Crystal  Space group  Method  K0 [GPa]  experimental value
Re3W2C5  P-6m2  r2SCAN  423  -
IrMn7  Fm-3m  r2SCAN  118  -
Mn2TaTiGe2  P-62m  r2SCAN  141  -
Rb6Cu4Pd5S12  C2/m  r²SCAN+rVV10  30  -
Be13C5N2  P-3m1  r2SCAN  197  -
YKS2  I41/amd  r2SCAN  51  -
VTi3N4  Cmmm  r2SCAN  283  -
Al3Ru2Mn  P-3m1  r2SCAN  183  -
Zn3Fe3C  Pbcm  PBEsol  170  -
AgAsO3  C2/c  r2SCAN  49  -
InPb2SbTe4  R-3m  r²SCAN+rVV10  37  -
WSc3O6  Ia-3  r²SCAN+U  189  -
SnRuMn2  I-4m2  r2SCAN  134  -
TiTaMn4  P63mc  PBEsol  261  -
Zr2CN  R-3m  r2SCAN  247  -
BiHg3Se4Br  P63mc  r²SCAN+rVV10  31  -
VCrLi2O4  P4122  r²SCAN+U  138  -
Pd8NiB  C2/m  PBEsol  199  -
AgFeF5  C2/c  r²SCAN+U  30  -
cubic Rb2TeI6  -  r²SCAN+rVV10  15  -
tau-boride Al3Co20B6  -  r2SCAN  213  -
Co12Mn2P7  P-6  r2SCAN  216  -
rhodochrosite (MnCO3)  R-3c  r²SCAN+U  110  bulk modulus = 114 GPa (rhodochrosite, 300 K)
VAsO5  Cc  r2SCAN  14  -